Relaxed structures from a DFT study of the reaction O-AlMe(OiPr)* + H2O2 → O-Al(OMe)(OiPr)* + H2O (oxidant's insertion; following O-H* + AlMe2(OiPr) → O-AlMe(OiPr)* + CH4; the grafted Al is bonded to one O and one OH of the surface) on α-cristobalite SiO2(101) with 4.9 single silanols per nm²

They can include metastable forms, forms that only their symmetry keeps from distorting, and reference structures, such as a clean host or a free molecule. Many lattices were held, and may come from another functional. Learned potentials proposed many of the starting structures, and made any amorphous part.

A slab (1 Al, 4 C, 27 H, 67 O and 32 Si atoms), relaxed in r2SCAN+rVV10 with the first 40 atoms held:
131
Lattice="12.8567 0 0 -2.0524 12.6918 0 0 0 25" pbc="T T F"
H 7.08 2.814 6
H 3.353 5.987 6
H -0.375 9.16 6
H 8.755 12.333 6
H 1.73 0.184 6.474
H 10.859 3.357 6.474
H 7.132 6.53 6.474
H 3.405 9.703 6.474
O 5.86 1.102 7.332
O 2.133 4.275 7.332
O 11.262 7.448 7.332
O 7.535 10.621 7.332
Si 6.589 2.542 7.355
Si 2.862 5.715 7.355
Si -0.866 8.888 7.355
Si 8.264 12.061 7.355
Si 2.254 0.294 7.843
O 9.266 0.518 7.774
Si 11.383 3.467 7.843
O 5.539 3.691 7.774
Si 7.656 6.64 7.843
O 1.812 6.864 7.774
Si 3.929 9.813 7.843
O 10.942 10.037 7.774
O 0 2.816 7.898
O 9.129 5.989 7.898
O 5.402 9.162 7.898
O 1.675 12.335 7.898
Si 5.232 0.017 8.345
O 2.383 1.84 8.29
Si 1.505 3.19 8.345
O 11.512 5.013 8.29
Si 10.634 6.363 8.345
O 7.785 8.186 8.29
Si 6.907 9.536 8.345
O 4.058 11.358 8.29
O 7.806 2.577 8.414
O 4.078 5.75 8.414
O 0.351 8.923 8.414
O 9.48 12.096 8.414
Si 9.106 1.718 8.858
O 10.408 2.674 8.869
Si 5.38 4.895 8.85
O 6.682 5.85 8.866
Si 1.65 8.064 8.853
O 2.953 9.02 8.867
Si 10.782 11.238 8.855
O -0.775 12.197 8.867
O 5.225 0.68 9.814
O 1.522 3.82 9.831
O 10.652 7 9.826
O 6.922 10.188 9.822
O 1.456 7.465 10.341
O 8.918 1.146 10.364
O 5.193 4.329 10.35
O 10.598 10.66 10.354
O 0.034 2.17 11.244
O 9.195 5.334 11.245
O 5.452 8.524 11.221
O 1.718 11.722 11.241
Si 4.538 0.452 11.254
Si 0.833 3.583 11.266
Si 9.975 6.756 11.264
Si 6.249 9.932 11.26
O 3.543 1.671 11.607
O -0.179 4.803 11.584
O 8.952 7.963 11.59
O 5.219 11.131 11.61
Si 9.377 1.35 11.907
Si 5.649 4.559 11.887
Si 1.922 7.702 11.875
Si 11.075 10.865 11.892
O 3.394 7.089 12.137
O 10.846 0.749 12.184
O 7.114 3.94 12.158
O 2.05 9.27 12.208
O -0.31 10.272 12.158
O 5.741 0.496 12.344
O 9.471 2.913 12.296
O 5.785 6.125 12.262
O -1.689 12.435 12.272
Si 12.4 1.127 12.392
O 1.964 3.594 12.422
Si 8.664 4.308 12.391
O 11.129 6.785 12.398
Si 4.934 7.492 12.369
O 7.409 9.955 12.389
Si 1.248 10.665 12.398
Si -0.4 5.921 12.739
Si 8.733 9.087 12.74
Si 4.968 12.289 12.704
O 8.321 0.543 12.848
Si 3.321 2.779 12.78
O 4.574 3.805 12.822
O 0.868 6.921 12.828
O 10.008 10.079 12.829
O 8.903 5.003 13.849
O 5.158 8.203 13.822
O 1.578 11.3 13.816
O -0.204 1.805 13.854
H 0.72 1.837 14.147
O 4.522 11.57 14.13
O 3.034 2.099 14.214
H 6.533 2.238 14.233
H 9.818 4.973 14.169
O -0.752 5.193 14.155
H 6.06 8.154 14.172
O 8.382 8.362 14.156
H -0.354 4.331 14.322
H 8.726 7.471 14.293
H 4.889 10.691 14.315
H 3.77 1.62 14.688
Al 2.573 11.628 15.21
C 6.393 2.494 15.285
H 5.608 3.255 15.346
H 0.087 12.13 15.426
O 4.829 0.668 15.544
H 7.323 2.933 15.656
H 3.529 9.333 15.844
H 6.829 0.541 16.049
C 6.014 1.275 16.102
O 0.701 11.836 16.12
C 3.291 10.255 16.388
H 3.477 0.725 16.783
H 4.216 10.575 16.884
O 2.693 0.213 17.097
H 2.587 9.98 17.179
C 5.76 1.623 17.557
H 4.949 2.357 17.635
H 6.652 2.064 18.01
H 5.487 0.735 18.134

A slab (1 Al, 4 C, 27 H, 67 O and 32 Si atoms), relaxed in r2SCAN+rVV10 with the first 40 atoms held:
131
Lattice="12.8567 0 0 -2.0524 12.6918 0 0 0 25" pbc="T T F"
H 7.08 2.814 6
H 3.353 5.987 6
H -0.375 9.16 6
H 8.755 12.333 6
H 1.73 0.184 6.474
H 10.859 3.357 6.474
H 7.132 6.53 6.474
H 3.405 9.703 6.474
O 5.86 1.102 7.332
O 2.133 4.275 7.332
O 11.262 7.448 7.332
O 7.535 10.621 7.332
Si 6.589 2.542 7.355
Si 2.862 5.715 7.355
Si -0.866 8.888 7.355
Si 8.264 12.061 7.355
Si 2.254 0.294 7.843
O 9.266 0.518 7.774
Si 11.383 3.467 7.843
O 5.539 3.691 7.774
Si 7.656 6.64 7.843
O 1.812 6.864 7.774
Si 3.929 9.813 7.843
O 10.942 10.037 7.774
O 0 2.816 7.898
O 9.129 5.989 7.898
O 5.402 9.162 7.898
O 1.675 12.335 7.898
Si 5.232 0.017 8.345
O 2.383 1.84 8.29
Si 1.505 3.19 8.345
O 11.512 5.013 8.29
Si 10.634 6.363 8.345
O 7.785 8.186 8.29
Si 6.907 9.536 8.345
O 4.058 11.358 8.29
O 7.806 2.577 8.414
O 4.078 5.75 8.414
O 0.351 8.923 8.414
O 9.48 12.096 8.414
Si 5.38 4.895 8.849
Si 9.105 1.717 8.859
O 10.408 2.674 8.868
O 6.682 5.851 8.865
Si 1.65 8.064 8.851
O 2.953 9.021 8.865
Si 10.783 11.237 8.857
O -0.776 12.199 8.865
O 5.211 0.683 9.813
O 1.52 3.823 9.828
O 10.653 7.003 9.825
O 6.928 10.202 9.815
O 5.196 4.33 10.35
O 1.458 7.456 10.334
O 8.915 1.147 10.367
O 10.615 10.65 10.354
O 9.201 5.336 11.245
O 5.453 8.532 11.189
Si 6.249 9.941 11.248
Si 4.53 0.468 11.26
O 0.023 2.189 11.25
Si 0.829 3.598 11.264
Si 9.976 6.762 11.263
O 1.695 11.746 11.26
O 3.55 1.696 11.623
O -0.182 4.823 11.57
O 8.95 7.967 11.585
O 5.216 11.133 11.605
Si 9.372 1.349 11.912
Si 5.652 4.572 11.884
Si 1.925 7.711 11.864
Si 11.084 10.869 11.895
O 3.399 7.098 12.131
O 10.843 0.755 12.189
O 7.116 3.95 12.159
O 5.796 6.142 12.244
O 2.057 9.28 12.176
O -0.305 10.28 12.189
O -1.69 12.444 12.244
O 5.745 0.5 12.335
O 9.464 2.913 12.301
Si 4.94 7.504 12.341
Si 12.399 1.131 12.39
O 1.962 3.623 12.416
Si 8.666 4.314 12.392
O 11.129 6.797 12.399
O 7.405 9.959 12.38
Si 1.257 10.672 12.414
Si -0.396 5.936 12.731
Si 8.731 9.095 12.731
Si 4.961 12.288 12.702
Si 3.317 2.811 12.79
O 4.574 3.836 12.827
O 0.872 6.936 12.823
O 10.005 10.086 12.823
O 8.317 0.539 12.856
O 8.908 5.01 13.849
O 5.181 8.234 13.787
O 1.638 11.265 13.832
O -0.191 1.795 13.857
O -0.74 5.201 14.147
H 6.094 8.196 14.113
O 8.367 8.371 14.147
O 4.521 11.524 14.12
H 0.73 1.767 14.158
O 3.038 2.158 14.235
H 9.825 4.983 14.164
H 4.844 10.611 14.204
H -0.328 4.344 14.311
H 8.731 7.49 14.297
H 6.783 2.454 14.365
H 3.812 1.678 14.67
Al 2.613 11.752 15.166
O 4.961 0.784 15.288
C 6.474 2.648 15.394
H 5.661 3.38 15.369
H 7.319 3.088 15.931
H 4.231 8.988 15.993
H 6.855 0.659 16.09
C 6.012 1.367 16.062
O 3.16 10.711 16.43
O 0.98 11.934 16.374
H 5.217 10.389 16.483
C 4.26 9.869 16.645
H 2.948 0.161 16.658
H 1.332 11.432 17.128
C 5.53 1.603 17.485
H 4.665 2.276 17.476
H 4.258 9.517 17.683
H 5.246 0.658 17.958
H 6.31 2.064 18.097

A slab (1 Al, 4 C, 27 H, 67 O and 32 Si atoms), relaxed in r2SCAN+rVV10 with the first 40 atoms held:
131
Lattice="12.8567 0 0 -2.0524 12.6918 0 0 0 25" pbc="T T F"
H 7.08 2.814 6
H 3.353 5.987 6
H -0.375 9.16 6
H 8.755 12.333 6
H 1.73 0.184 6.474
H 10.859 3.357 6.474
H 7.132 6.53 6.474
H 3.405 9.703 6.474
O 5.86 1.102 7.332
O 2.133 4.275 7.332
O 11.262 7.448 7.332
O 7.535 10.621 7.332
Si 6.589 2.542 7.355
Si 2.862 5.715 7.355
Si -0.866 8.888 7.355
Si 8.264 12.061 7.355
Si 2.254 0.294 7.843
O 9.266 0.518 7.774
Si 11.383 3.467 7.843
O 5.539 3.691 7.774
Si 7.656 6.64 7.843
O 1.812 6.864 7.774
Si 3.929 9.813 7.843
O 10.942 10.037 7.774
O 0 2.816 7.898
O 9.129 5.989 7.898
O 5.402 9.162 7.898
O 1.675 12.335 7.898
Si 5.232 0.017 8.345
O 2.383 1.84 8.29
Si 1.505 3.19 8.345
O 11.512 5.013 8.29
Si 10.634 6.363 8.345
O 7.785 8.186 8.29
Si 6.907 9.536 8.345
O 4.058 11.358 8.29
O 7.806 2.577 8.414
O 4.078 5.75 8.414
O 0.351 8.923 8.414
O 9.48 12.096 8.414
Si 9.099 1.717 8.853
O 10.408 2.667 8.871
Si 5.382 4.897 8.85
O 6.683 5.853 8.865
Si 1.65 8.064 8.854
O 2.955 9.019 8.867
Si 10.782 11.24 8.861
O -0.772 12.194 8.865
O 5.222 0.669 9.82
O 1.54 3.788 9.845
O 10.653 6.994 9.829
O 6.962 10.187 9.816
O 8.832 1.142 10.343
O 1.452 7.477 10.346
O 5.211 4.353 10.359
O 10.602 10.697 10.375
O 5.476 8.482 11.157
Si 6.271 9.889 11.231
O 1.706 11.701 11.24
Si 4.541 0.425 11.26
O 0.053 2.134 11.26
Si 0.864 3.537 11.29
O 9.256 5.275 11.251
Si 10.002 6.716 11.275
O 3.575 1.649 11.649
O -0.144 4.767 11.591
O 8.954 7.9 11.619
O 5.218 11.075 11.555
Si 9.36 1.294 11.866
Si 5.678 4.571 11.895
Si 1.919 7.696 11.883
Si 11.054 10.874 11.926
O 10.828 0.657 11.987
O 3.404 7.101 12.123
O 7.142 3.948 12.158
O 2.034 9.263 12.242
O -0.328 10.279 12.186
O 5.754 0.42 12.345
O 9.467 2.841 12.309
O 5.799 6.134 12.304
Si 4.943 7.499 12.341
Si 12.331 1.111 12.388
Si 8.701 4.262 12.4
O 11.165 6.757 12.397
O 7.401 9.905 12.383
Si 1.23 10.661 12.411
O -1.719 12.426 12.382
O 1.993 3.55 12.451
Si -0.374 5.879 12.748
Si 8.728 9.043 12.748
Si 4.989 12.221 12.656
O 8.339 0.46 12.836
Si 3.367 2.771 12.815
O 4.606 3.815 12.822
O 0.889 6.89 12.837
O 9.993 10.042 12.827
O 12.382 1.862 13.815
O 5.161 8.304 13.758
O 1.57 11.321 13.825
O 8.95 4.951 13.856
H 6.05 8.215 14.138
H 4.855 10.449 14.086
O 4.548 11.379 14.053
H -0.421 4.218 14.248
H 9.866 4.924 14.175
O -0.722 5.132 14.152
O 8.356 8.341 14.171
O 3.22 2.118 14.277
H 8.718 7.462 14.337
H 0.064 1.451 14.547
H 3.987 1.543 14.664
H 7.148 2.088 14.743
H -0.117 12.239 14.779
Al 2.829 11.603 15.003
H 5.838 3.171 15.243
O 4.989 0.63 15.267
H 1.967 1.604 15.273
C 6.556 2.426 15.598
O 1.209 1.096 15.663
O -0.293 12.446 15.715
H 3.205 9.312 16.065
C 5.828 1.264 16.25
H 7.229 2.909 16.311
C 3.017 10.325 16.442
H 6.57 0.525 16.593
H 2.099 10.27 17.036
H 4.227 2.425 17.1
H 3.832 10.566 17.134
C 4.975 1.697 17.427
H 4.452 0.841 17.861
H 5.592 2.161 18.201

A slab (1 Al, 4 C, 27 H, 67 O and 32 Si atoms), relaxed in r2SCAN+rVV10 with the first 40 atoms held:
131
Lattice="12.8567 0 0 -2.0524 12.6918 0 0 0 25" pbc="T T F"
H 7.08 2.814 6
H 3.353 5.987 6
H -0.375 9.16 6
H 8.755 12.333 6
H 1.73 0.184 6.474
H 10.859 3.357 6.474
H 7.132 6.53 6.474
H 3.405 9.703 6.474
O 5.86 1.102 7.332
O 2.133 4.275 7.332
O 11.262 7.448 7.332
O 7.535 10.621 7.332
Si 6.589 2.542 7.355
Si 2.862 5.715 7.355
Si -0.866 8.888 7.355
Si 8.264 12.061 7.355
Si 2.254 0.294 7.843
O 9.266 0.518 7.774
Si 11.383 3.467 7.843
O 5.539 3.691 7.774
Si 7.656 6.64 7.843
O 1.812 6.864 7.774
Si 3.929 9.813 7.843
O 10.942 10.037 7.774
O 0 2.816 7.898
O 9.129 5.989 7.898
O 5.402 9.162 7.898
O 1.675 12.335 7.898
Si 5.232 0.017 8.345
O 2.383 1.84 8.29
Si 1.505 3.19 8.345
O 11.512 5.013 8.29
Si 10.634 6.363 8.345
O 7.785 8.186 8.29
Si 6.907 9.536 8.345
O 4.058 11.358 8.29
O 7.806 2.577 8.414
O 4.078 5.75 8.414
O 0.351 8.923 8.414
O 9.48 12.096 8.414
Si 9.111 1.722 8.849
Si 10.775 11.238 8.849
O 10.409 2.682 8.865
Si 5.378 4.89 8.851
O 6.678 5.85 8.866
Si 1.651 8.065 8.855
O 2.954 9.021 8.866
O -0.773 12.188 8.868
O 5.224 0.625 9.847
O 1.527 3.86 9.807
O 10.669 7.019 9.818
O 6.923 10.166 9.832
O 5.2 4.281 10.337
O 10.515 10.666 10.336
O 8.964 1.152 10.354
O 1.47 7.484 10.354
O 0.143 2.152 11.231
O 9.175 5.374 11.206
Si 9.983 6.777 11.25
Si 4.586 0.418 11.321
Si 0.875 3.599 11.251
O 5.433 8.574 11.298
Si 6.256 9.968 11.284
O 1.734 11.705 11.352
O -0.184 4.777 11.585
O 8.969 7.989 11.58
O 5.289 11.215 11.609
O 3.6 1.652 11.666
Si 9.46 1.405 11.875
Si 5.681 4.528 11.865
Si 1.93 7.698 11.893
Si 11.057 10.842 11.851
O -0.345 10.17 11.969
O 7.152 3.918 12.139
O 10.923 0.793 12.166
O 9.568 2.978 12.225
O 5.809 6.11 12.158
O 3.401 7.086 12.166
O -1.64 12.402 12.247
O 2.031 9.255 12.292
O 5.775 0.441 12.424
Si 12.489 1.117 12.379
O 2.043 3.674 12.357
Si 8.694 4.328 12.352
O 11.132 6.771 12.391
Si 4.953 7.46 12.379
O 7.423 9.969 12.412
Si 1.151 10.616 12.412
Si -0.4 5.902 12.731
Si 8.743 9.094 12.742
O 8.396 0.657 12.832
Si 3.345 2.805 12.786
O 4.633 3.792 12.849
O 0.873 6.896 12.831
O 10.016 10.085 12.841
Si 5.08 12.339 12.761
O -0.085 1.792 13.837
O 8.929 5.019 13.815
O 5.203 8.013 13.891
O 1.199 11.183 13.89
H 0.853 1.841 14.097
H 9.843 4.982 14.136
O 2.928 2.196 14.218
O -0.744 5.178 14.154
H 6.133 8.09 14.152
O 8.394 8.347 14.151
O 4.901 11.654 14.23
H -0.368 4.3 14.296
H 8.738 7.452 14.268
H 5.713 11.312 14.617
H 3.558 1.589 14.722
H 6.511 1.869 14.815
H 3.63 9.747 14.802
H 2.303 8.606 15.159
O 4.37 0.507 15.5
Al 1.417 11.726 15.488
H 5.372 2.996 15.567
C 3.055 9.27 15.587
C 6.067 2.174 15.765
H 3.713 8.736 16.269
O 2.399 10.35 16.325
C 5.342 1.011 16.418
H 6.863 2.547 16.415
H 6.067 0.207 16.613
O 0.152 11.528 16.628
H -0.608 12.096 16.735
H 1.815 10 17.013
H 3.944 2.21 17.535
C 4.673 1.415 17.722
H 4.146 0.568 18.171
H 5.411 1.784 18.439

A slab (1 Al, 4 C, 27 H, 67 O and 32 Si atoms), relaxed in r2SCAN+rVV10 with the first 40 atoms held:
131
Lattice="12.8567 0 0 -2.0524 12.6918 0 0 0 25" pbc="T T F"
H 7.08 2.814 6
H 3.353 5.987 6
H -0.375 9.16 6
H 8.755 12.333 6
H 1.73 0.184 6.474
H 10.859 3.357 6.474
H 7.132 6.53 6.474
H 3.405 9.703 6.474
O 5.86 1.102 7.332
O 2.133 4.275 7.332
O 11.262 7.448 7.332
O 7.535 10.621 7.332
Si 6.589 2.542 7.355
Si 2.862 5.715 7.355
Si -0.866 8.888 7.355
Si 8.264 12.061 7.355
Si 2.254 0.294 7.843
O 9.266 0.518 7.774
Si 11.383 3.467 7.843
O 5.539 3.691 7.774
Si 7.656 6.64 7.843
O 1.812 6.864 7.774
Si 3.929 9.813 7.843
O 10.942 10.037 7.774
O 0 2.816 7.898
O 9.129 5.989 7.898
O 5.402 9.162 7.898
O 1.675 12.335 7.898
Si 5.232 0.017 8.345
O 2.383 1.84 8.29
Si 1.505 3.19 8.345
O 11.512 5.013 8.29
Si 10.634 6.363 8.345
O 7.785 8.186 8.29
Si 6.907 9.536 8.345
O 4.058 11.358 8.29
O 7.806 2.577 8.414
O 4.078 5.75 8.414
O 0.351 8.923 8.414
O 9.48 12.096 8.414
Si 9.111 1.722 8.849
Si 10.775 11.238 8.85
O 10.409 2.682 8.865
Si 5.378 4.89 8.851
O 6.678 5.85 8.865
Si 1.651 8.065 8.855
O 2.954 9.021 8.866
O -0.774 12.188 8.868
O 5.225 0.626 9.847
O 1.527 3.86 9.806
O 10.669 7.019 9.818
O 6.922 10.168 9.831
O 5.202 4.28 10.337
O 10.514 10.668 10.337
O 8.966 1.152 10.354
O 1.472 7.481 10.353
O 0.145 2.153 11.233
O 9.176 5.376 11.209
Si 4.586 0.42 11.321
Si 0.876 3.601 11.251
Si 9.984 6.779 11.251
O 5.434 8.577 11.298
Si 6.256 9.971 11.283
O 1.735 11.707 11.352
O -0.184 4.777 11.585
O 8.97 7.991 11.582
O 5.288 11.217 11.611
O 3.601 1.656 11.665
Si 9.462 1.407 11.876
Si 5.683 4.529 11.864
Si 1.932 7.696 11.892
Si 11.058 10.843 11.851
O -0.344 10.17 11.965
O 7.154 3.918 12.139
O 10.925 0.794 12.168
O 9.57 2.979 12.225
O 5.812 6.112 12.153
O 3.403 7.085 12.165
O -1.638 12.402 12.25
O 2.035 9.255 12.286
O 5.774 0.444 12.426
Si 12.491 1.118 12.381
O 2.045 3.678 12.355
Si 8.696 4.329 12.354
O 11.135 6.774 12.391
Si 4.956 7.46 12.377
O 7.425 9.974 12.409
Si 1.153 10.614 12.408
Si -0.399 5.904 12.731
Si 8.744 9.098 12.742
O 8.397 0.659 12.833
Si 3.346 2.809 12.785
O 4.635 3.795 12.849
O 0.876 6.895 12.831
O 10.019 10.085 12.843
Si 5.08 12.342 12.762
O -0.082 1.794 13.839
O 8.931 5.019 13.817
O 5.207 8.012 13.889
O 1.2 11.177 13.888
H 0.856 1.847 14.096
H 9.845 4.982 14.138
H 6.138 8.092 14.147
O 2.927 2.199 14.216
O -0.745 5.178 14.153
O 8.39 8.352 14.152
O 4.899 11.66 14.233
H -0.368 4.301 14.295
H 8.739 7.459 14.272
H 5.71 11.32 14.621
H 3.551 1.588 14.722
H 6.482 1.881 14.838
H 3.639 9.73 14.801
H 2.32 8.586 15.176
O 4.352 0.502 15.51
Al 1.415 11.712 15.488
H 5.343 2.999 15.605
C 3.069 9.26 15.594
C 6.04 2.176 15.792
H 3.734 8.737 16.279
O 2.412 10.345 16.321
C 5.318 1.005 16.434
H 6.837 2.543 16.444
H 6.047 0.203 16.625
O 0.154 11.49 16.629
H -0.6 12.062 16.758
H 1.832 10.001 17.016
H 3.907 2.183 17.556
C 4.643 1.394 17.739
H 4.123 0.54 18.182
H 5.376 1.766 18.46

A slab (1 Al, 4 C, 27 H, 67 O and 32 Si atoms), relaxed in r2SCAN+rVV10 with the first 40 atoms held:
131
Lattice="12.8567 0 0 -2.0524 12.6918 0 0 0 25" pbc="T T F"
H 7.08 2.814 6
H 3.353 5.987 6
H -0.375 9.16 6
H 8.755 12.333 6
H 1.73 0.184 6.474
H 10.859 3.357 6.474
H 7.132 6.53 6.474
H 3.405 9.703 6.474
O 5.86 1.102 7.332
O 2.133 4.275 7.332
O 11.262 7.448 7.332
O 7.535 10.621 7.332
Si 6.589 2.542 7.355
Si 2.862 5.715 7.355
Si -0.866 8.888 7.355
Si 8.264 12.061 7.355
Si 2.254 0.294 7.843
O 9.266 0.518 7.774
Si 11.383 3.467 7.843
O 5.539 3.691 7.774
Si 7.656 6.64 7.843
O 1.812 6.864 7.774
Si 3.929 9.813 7.843
O 10.942 10.037 7.774
O 0 2.816 7.898
O 9.129 5.989 7.898
O 5.402 9.162 7.898
O 1.675 12.335 7.898
Si 5.232 0.017 8.345
O 2.383 1.84 8.29
Si 1.505 3.19 8.345
O 11.512 5.013 8.29
Si 10.634 6.363 8.345
O 7.785 8.186 8.29
Si 6.907 9.536 8.345
O 4.058 11.358 8.29
O 7.806 2.577 8.414
O 4.078 5.75 8.414
O 0.351 8.923 8.414
O 9.48 12.096 8.414
Si 5.38 4.895 8.849
Si 9.105 1.718 8.859
O 10.408 2.674 8.869
O 6.682 5.851 8.866
Si 1.65 8.064 8.85
O 2.953 9.021 8.866
Si 10.784 11.237 8.857
O -0.776 12.199 8.866
O 5.211 0.684 9.813
O 1.521 3.824 9.828
O 10.655 7.003 9.825
O 6.928 10.201 9.816
O 1.457 7.455 10.333
O 8.914 1.149 10.368
O 5.195 4.335 10.352
O 10.617 10.653 10.356
O 0.023 2.191 11.249
O 9.2 5.337 11.245
O 5.454 8.531 11.191
Si 6.25 9.939 11.249
Si 4.531 0.47 11.26
Si 0.829 3.599 11.263
Si 9.976 6.762 11.262
O 1.693 11.749 11.26
O 3.552 1.698 11.626
O -0.182 4.825 11.569
O 8.951 7.969 11.582
O 5.217 11.132 11.606
Si 9.372 1.352 11.912
Si 5.65 4.575 11.886
Si 1.923 7.713 11.863
Si 11.084 10.873 11.898
O 3.397 7.101 12.133
O 10.843 0.758 12.189
O 7.114 3.954 12.161
O 2.053 9.283 12.171
O -0.306 10.285 12.195
O -1.691 12.447 12.249
O 5.748 0.499 12.333
O 9.461 2.915 12.304
O 5.792 6.144 12.254
Si 4.937 7.507 12.345
Si 12.399 1.135 12.391
O 1.961 3.624 12.416
Si 8.664 4.316 12.393
O 11.127 6.797 12.4
O 7.405 9.958 12.382
Si 1.257 10.675 12.415
Si -0.397 5.936 12.731
Si 8.733 9.094 12.731
Si 4.963 12.288 12.702
Si 3.315 2.812 12.791
O 4.571 3.838 12.829
O 0.869 6.938 12.823
O 10.004 10.087 12.825
O 8.319 0.538 12.857
O 8.908 5.015 13.849
O 5.174 8.244 13.789
O 1.647 11.266 13.832
O -0.193 1.803 13.856
O -0.739 5.198 14.145
H 6.086 8.207 14.118
O 8.372 8.365 14.146
O 4.525 11.524 14.121
H 0.727 1.769 14.161
O 3.034 2.16 14.236
H 9.824 4.988 14.164
H 4.844 10.61 14.202
H -0.335 4.336 14.3
H 8.722 7.476 14.282
H 6.85 2.409 14.365
H 3.809 1.677 14.667
Al 2.624 11.757 15.162
O 4.969 0.791 15.272
H 5.702 3.381 15.292
C 6.503 2.64 15.374
H 7.331 3.088 15.93
H 4.26 8.998 16.043
C 5.997 1.389 16.065
H 6.829 0.671 16.151
O 3.167 10.718 16.431
O 0.99 11.94 16.374
H 5.228 10.428 16.485
H 2.97 0.164 16.67
C 4.279 9.9 16.667
H 1.342 11.426 17.12
H 4.606 2.365 17.388
C 5.46 1.683 17.457
H 4.287 9.58 17.716
H 5.145 0.759 17.953
H 6.22 2.157 18.084

A slab (1 Al, 4 C, 27 H, 67 O and 32 Si atoms), relaxed in r2SCAN+rVV10 with the first 40 atoms held:
131
Lattice="12.8567 0 0 -2.0524 12.6918 0 0 0 25" pbc="T T F"
H 7.08 2.814 6
H 3.353 5.987 6
H -0.375 9.16 6
H 8.755 12.333 6
H 1.73 0.184 6.474
H 10.859 3.357 6.474
H 7.132 6.53 6.474
H 3.405 9.703 6.474
O 5.86 1.102 7.332
O 2.133 4.275 7.332
O 11.262 7.448 7.332
O 7.535 10.621 7.332
Si 6.589 2.542 7.355
Si 2.862 5.715 7.355
Si -0.866 8.888 7.355
Si 8.264 12.061 7.355
Si 2.254 0.294 7.843
O 9.266 0.518 7.774
Si 11.383 3.467 7.843
O 5.539 3.691 7.774
Si 7.656 6.64 7.843
O 1.812 6.864 7.774
Si 3.929 9.813 7.843
O 10.942 10.037 7.774
O 0 2.816 7.898
O 9.129 5.989 7.898
O 5.402 9.162 7.898
O 1.675 12.335 7.898
Si 5.232 0.017 8.345
O 2.383 1.84 8.29
Si 1.505 3.19 8.345
O 11.512 5.013 8.29
Si 10.634 6.363 8.345
O 7.785 8.186 8.29
Si 6.907 9.536 8.345
O 4.058 11.358 8.29
O 7.806 2.577 8.414
O 4.078 5.75 8.414
O 0.351 8.923 8.414
O 9.48 12.096 8.414
Si 9.099 1.717 8.853
O 10.408 2.666 8.869
Si 5.382 4.897 8.85
O 6.682 5.853 8.863
Si 1.65 8.064 8.854
O 2.955 9.019 8.866
Si 10.782 11.24 8.862
O -0.772 12.194 8.864
O 5.223 0.672 9.819
O 1.543 3.791 9.844
O 10.654 6.996 9.828
O 6.962 10.189 9.815
O 8.835 1.14 10.343
O 1.452 7.476 10.346
O 5.212 4.349 10.358
O 10.602 10.7 10.377
O 5.486 8.484 11.16
Si 6.28 9.891 11.233
O 1.722 11.697 11.238
Si 4.549 0.425 11.26
O 0.065 2.129 11.254
Si 0.871 3.536 11.288
O 9.26 5.279 11.25
Si 10.009 6.719 11.276
O -0.141 4.762 11.59
O 8.965 7.905 11.624
O 5.227 11.077 11.559
O 3.578 1.644 11.65
Si 9.368 1.297 11.864
Si 5.684 4.567 11.892
Si 1.926 7.693 11.881
Si 11.063 10.875 11.926
O 10.836 0.658 11.983
O 3.413 7.099 12.111
O 7.149 3.944 12.151
O 2.041 9.259 12.243
O -0.318 10.281 12.175
O 5.764 0.425 12.342
O 9.479 2.845 12.302
O 5.807 6.131 12.297
Si 4.952 7.496 12.338
Si 12.339 1.112 12.386
O 2.002 3.551 12.448
Si 8.707 4.264 12.396
O 11.177 6.757 12.393
O 7.415 9.911 12.38
Si 1.24 10.659 12.408
O -1.711 12.428 12.386
Si -0.366 5.874 12.747
Si 4.998 12.226 12.656
O 8.348 0.466 12.837
Si 3.373 2.769 12.815
O 4.612 3.811 12.819
O 0.899 6.882 12.835
Si 8.738 9.048 12.752
O 10.007 10.042 12.834
O 12.388 1.872 13.808
O 5.166 8.294 13.759
O 1.578 11.321 13.822
O 8.953 4.949 13.854
H 6.051 8.198 14.147
H 4.87 10.463 14.098
O 4.556 11.389 14.056
H -0.426 4.208 14.241
H 9.865 4.918 14.18
O -0.716 5.127 14.151
O 8.356 8.352 14.174
O 3.225 2.118 14.278
H 8.747 7.493 14.372
H 0.069 1.469 14.545
H 3.993 1.547 14.671
H 7.03 2.198 14.664
H -0.135 12.263 14.746
Al 2.831 11.602 15.002
O 4.988 0.629 15.271
H 1.97 1.611 15.278
H 5.74 3.212 15.333
C 6.504 2.47 15.584
O 1.205 1.108 15.66
O -0.319 12.449 15.685
H 3.283 9.322 16.078
C 5.866 1.251 16.225
H 7.223 2.933 16.264
C 3.037 10.326 16.443
H 6.658 0.529 16.48
H 2.108 10.232 17.015
H 4.281 2.296 17.238
H 3.823 10.611 17.152
C 5.083 1.592 17.478
H 4.632 0.694 17.908
H 5.731 2.05 18.23
